Simulation summary

AlCo (No. 221), bound Br–vacancy pair, with the vacancy on the Co site,, Br next to 8 Al and 6 Co, including the vacancy's formation, Br taken from HBr with release of H2, removed Co referred to the pure element | RPBE on rescaled r2SCAN geometries (remark: not checked against measurements; run without spin, though r2SCAN would give the crystal moments) | heat of solution without zero-point correction: 6.13 eV | zero-point-corrected dissolution energy (zero-point term from r²SCAN): 6.14 eV
TiSi (No. 62), Rh_Ti, rich limits set by the pure elements or spontaneous vacancies, ignoring other compounds | PBEsol on r2SCAN geometries (remark: not checked against measurements) | dissolution energy of Rh from bulk Rh (Ti-rich): 1.36 eV | dissolution energy of Rh from bulk Rh (Si-rich): -0.35 eV
TiRu (No. 221), bound Cl–vacancy pair, with the vacancy on the Ti site,, Cl next to 8 Ru and 5 Ti, including the vacancy's formation, Cl taken from Cl2 gas, removed Ti referred to the pure element | r2SCAN meta-GGA (remark: not checked against measurements) | heat of solution without zero-point correction: 4.71 eV | heat of solution with zero-point correction: 4.73 eV
TaC (Fm-3m), La on Ta's site | optB86b-vdW on r2SCAN geometries (remark: not checked against measurements) | defect formation energy of dissolved La, chemical potentials fixed by bulk La and bulk Ta: 4.00 eV
Ni interstitial in a-ZrO2, charge 0, mean over cells' lowest sites | r2SCAN+rVV10 on r2SCAN geometries (remark: not checked against measurements; a learned potential made the glass) | solution energy relative to bulk Ni: 1.36 eV | solution energy referenced to the isolated Ni atom: -3.49 eV
TiSi2 (No. 63), bound Cl–vacancy pair, with the vacancy on the Ti site,, Cl next to 8 Si, including the vacancy's formation, Cl taken from HCl with release of H2, removed Ti referred to the pure element | RPBE on rescaled r2SCAN geometries (remark: not checked against measurements) | heat of solution without zero-point correction: 6.64 eV | zero-point-corrected dissolution energy (zero-point term from r²SCAN): 6.63 eV
AlV2C (No. 194), Nb_i | RPBE on r2SCAN geometries (remark: not checked against measurements; it pushes an atom of V off its site) | solution energy of Nb relative to bulk Nb: 3.99 eV
Ni2Si (No. 62), Al_Ni, the lowest of the inequivalent sites | r2SCAN meta-GGA (remark: not checked against measurements) | defect formation energy of dissolved Al, chemical potentials fixed by bulk Al and bulk Ni: 0.75 eV
ZrN (No. 225), In_Zr, rich limits set by the pure elements or spontaneous vacancies, ignoring other compounds | r2SCAN meta-GGA (remark: not checked against measurements) | dissolution energy of In from bulk In (Zr-rich): 4.68 eV | dissolution energy of In from bulk In (N-rich): 2.46 eV
an extra Ni atom in amorphous Si2N2O, charge 0, mean over cells' lowest sites | PBEsol on r2SCAN geometries (remark: not checked against measurements; a learned potential made the glass) | solution energy relative to bulk Ni: 1.34 eV | solution energy referenced to the isolated Ni atom: -4.12 eV
Al2Pt (No. 225), W_Al, rich limits set by the pure elements or spontaneous vacancies, ignoring other compounds | optB86b-vdW on r2SCAN geometries (remark: not checked against measurements) | dissolution energy of W from bulk W (Pt-rich): 1.39 eV | dissolution energy of W from bulk W (Al-rich): 2.72 eV
VSi2 (No. 180), bound S–vacancy pair, with the vacancy on the Si site,, S next to 5 V and 7 Si, including the vacancy's formation, S taken from S2 gas, removed Si referred to the pure element | PBEsol on rescaled r2SCAN geometries (remark: not checked against measurements) | heat of solution without zero-point correction: -0.13 eV | zero-point-corrected dissolution energy (zero-point term from r²SCAN): -0.10 eV